C19H10O3 [P-1] was studied in r²SCAN+rVV10, where its formation energy per atom equals -0.1 eV atom⁻¹.

BaAg6Al4 [P-6m2] was studied in r2SCAN, where its formation energy per atom equals -0.1 eV atom⁻¹.

Within r²SCAN+rVV10, CsCuZrTeS2 [Cmcm] is found to have a formation energy per atom of -1.3 eV atom⁻¹.

Ti3Mn2Pd [P4/mmm] was studied in r2SCAN, where its formation energy per atom equals -0.3 eV atom⁻¹.

Within r²SCAN+rVV10, Cs4(SH)2Se [I4/mmm] is found to have a formation energy per atom of -1.1 eV atom⁻¹.

Ca2Ni4Ge3 [Cmce] was studied in r2SCAN, where its formation energy per atom equals -0.4 eV atom⁻¹.

Within r²SCAN+U, Li6Ce4F19 [I23] is found to have a formation energy per atom of -3.9 eV atom⁻¹.

Ba3Pd4Sb4 [C2/m] was studied in r²SCAN+rVV10, where its formation energy per atom equals -1.0 eV atom⁻¹.

CrN6H18I7 [C2/m] was studied in r²SCAN+U+rVV10, where its formation energy per atom equals -0.5 eV atom⁻¹.

RbNaPuCl6 [P-31c] was studied in r²SCAN+U, where its formation energy per atom equals -2.1 eV atom⁻¹.

Within r²SCAN+U+rVV10, Rb2VCl5F [I4mm] is found to have a formation energy per atom of -2.0 eV atom⁻¹.

KNa2BaFeTi3Si4O18 [P1] was studied in r²SCAN+U, where its formation energy per atom equals -3.0 eV atom⁻¹.

Within r²SCAN+rVV10, CsNaAl2Cl8 [R-3] is found to have a formation energy per atom of -2.1 eV atom⁻¹.

Within r2SCAN, Pd8GeTe2 [C2/m] is found to have a formation energy per atom of -0.3 eV atom⁻¹.

Within r2SCAN, Tb4FeGa12 [Im-3m] is found to have a formation energy per atom of -0.6 eV atom⁻¹.

Within r2SCAN, SrPd3As [P4/nmm] is found to have a formation energy per atom of -0.8 eV atom⁻¹.